DFT results

- (11-20) InGaSeS surface [P-3m1, no. 164]: r2SCAN adsorption energy of intact CH4 (r²SCAN) -0.18 eV
- (112) InSn2Bi surface [I-42d, no. 122]: r²SCAN+rVV10 surface energy per unit area 0.48 J m-2